Simulation summary

transition-state theory on r2SCAN+rVV10 predicts that the reaction O-H* + Ru(tmm)(CO)3 → O-Ru(CO)3(tmm·H)* (Ru(tmm)(CO)3 = tricarbonyl(trimethylenemethane)ruthenium) at a full inhibitor layer of pivalic acid (bound by tBuCOOH + OH* → C5H9O2* + H2O; 2.8 per nm²), less one molecule per cell, on amorphous SiO2 with 4.1 OH/nm² (1.45 nm² surface unit cell, gas-phase pressure of 10 Pa) (remark: not checked against measurements; an unconfirmed saddle; one patch of a glass that a learned potential made; the product can fall back, so it assumes a further step that takes 1 s; the slab has a lower form; with estimated vibrations) has a lg(r_net / s⁻¹) per site, competing pathways excluded, T = 150 °C of -11.4, a lg(r_net / s⁻¹) per site, competing pathways excluded, T = 250 °C of -10.6 and a lg(r_net / s⁻¹) per site, competing pathways excluded, T = 350 °C of -11.2.
r2SCAN meta-GGA predicts that a Si vacancy near the pseudomorphic Si0.75Ge0.25/Si(001) interface (3.4 Å into the Si from interface 1, at a site bonded to 4 Si, Fermi level at the VBM of Si0.75Ge0.25, against Si) (remark: one site in one model; a nearby site is lower; a lower state of another sort isn't counted; not checked against measurements) has a formation energy, charge state 0 of 4.02 eV.